First-principles data

With PBEsol on r²SCAN+rVV10 geometries, we obtain for a ferroelectric Pca2_1 Hf0.5Zr0.5O2(001) film sandwiched between W(110) electrodes under short-circuit conditions (8 cation planes thick, ordered alloy, bcc W strained to fit the film, abrupt single-domain model, polarization counted from cubic fluorite, with W in place of all the outermost cations and 1 O added for each outermost cation at its top interface, at the bottom electrode) (remark: the same calculation in r2SCAN+rVV10 missed its lab check; includes any change in the interface's bonding) a change in the electron barrier on polarization switching (pointing away from the electrode minus toward it) of -0.40 eV. With PBEsol on r²SCAN+rVV10 geometries, we obtain for a shorted capacitor of polar (Pca21) Hf0.5Zr0.5O2 (001) between Mo(110) electrodes (8 cation planes thick, ordered alloy, bcc Mo strained to fit the film, abrupt single-domain model, polarization counted from cubic fluorite, with 1/6 O removed for each outermost cation at its top interface, at the top electrode) (remark: the same calculation in r2SCAN+rVV10 missed its lab check; includes any change in the interface's bonding) a change in the electron barrier on polarization switching (pointing away from the electrode minus toward it) of 0.17 eV.